Simulation summary

Calculations on Li5PrO4 in I-4 with DFT-r2SCAN yield a ΔHf of -2.28 eV per atom.